First-principles data

Task: estimate the r2SCAN+rVV10 result for the band of the rock of SiH3 bonded to Si (mixed with the rock of SiH2 bonded to two Si; 2 modes per cell) at the reacting site before the step Si2H5* → SiH* + SiH4(g) (at two bonded surface atoms (Si-Si2H5 and Si-H)) on otherwise H-covered Si(110) (1.3 nm² cell).
Answer: intensity-weighted mean harmonic frequency 507 1/cm

Q: What does HSE06 at r2SCAN's lattice give for interstitial C in alpha-quartz SiO2 (P3221) (charge 0, C1 symmetry, local vibrational mode: the 2nd highest of 2, an asymmetric Si-C-Si stretch, in a phonon gap) (remark: its lab check passed, but had no case like this)?
A: The harmonic wavenumber is 1034 1/cm.